DFT results

We ran optB88-vdW//rev-vdW-DF2 on Mo((CH3)3CN)2(NH) adsorbed on Mo/N-terminated β-Mo2N(001) (remark: the same calculation in rev-vdW-DF2 missed its lab check) and found that its E_f (vs. Mo(s), CH4(g), NH3(g), H2(g)) is 2.42 eV. We ran HSE06 (relaxed in HSE06) on the F_O defect in a-Ga-Zn-O (Ga/Zn = 5/1) (at an O site with original Ga–O bond lengths of 1.83, 1.86 and 1.93 Å, E_F at the CBM, referenced to ½F2 and ½O2) (remark: a learned potential made the glass; not checked against measurements; one site in one model) and found that its charged-state formation energy (q = +1) is 0.68 eV. When interstitial H near the interface of amorphous HfO2 on amorphous InGaZn4O7 (2.7 Å into the amorphous HfO2 from interface 1, bonded to 1 O at charge +1, bonded to 1 Ga + 1 Zn at charge -1, Fermi level at the VBM of amorphous InGaZn4O7, against H2 molecules) is calculated with HISS (remark: one site in one model; not checked against measurements), the ΔH_f (q = +1) is -3.99 eV and the ΔH_f (q = 0) is 2.41 eV. When adsorbed Ni(CO) on Si-terminated NiSi2(111) is calculated with optB88-vdW//rev-vdW-DF2 (remark: the same calculation in rev-vdW-DF2 missed its lab check), the E_f (vs. Ni(s), CH4(g), H2O(g), H2(g)) is 0.89 eV. We ran r²SCAN+rVV10//rev-vdW-DF2 on the CCH2CH2CCCH2CHC/Ir(111) adsorption system (remark: the same calculation in rev-vdW-DF2 missed its lab check) and found that its formation energy relative to CH4(g) and H2(g) is 6.78 eV. We ran DFT-HSE06 on the F_O defect in a-In-Zn-O (In/Zn = 2/1) (O site originally coordinated by three In (2.11, 2.14, 2.16 Å) and one Zn (2.39 Å), E_F at the CBM, referenced to ½F2 and ½O2) (remark: a learned potential made the glass; not checked against measurements; one site in one model) and found that its charged-state formation energy (q = +1) is -2.08 eV. We ran r²SCAN+rVV10//rev-vdW-DF2 on atomic H adsorbed on Al/Sc-terminated Al3Sc(111) precovered with 10.3 H per nm² (simulation cell of 1.16 nm² in the surface plane) (remark: the same calculation in rev-vdW-DF2 missed its lab check on clean surfaces) and found that its H2(g)-referenced formation energy is -0.10 eV and its adsorption energy penalty vs. the clean surface (positive = weaker binding) is 0.41 eV. When the F_O defect in a-In-Ga-Zn-O with a cation ratio of In:Ga:Zn = 4:2:3 (site bonds in the undoped host: Ga–O 1.83 Å, Zn–O 2.03 Å, In–O 2.18 Å, E_F = E_VBM + E_g, atomic references ½F2 and ½O2) is calculated with DFT-r2SCAN (remark: a learned potential made the glass; not checked against measurements; one site in one model), the charged-state formation energy (q = +1) is -1.30 eV.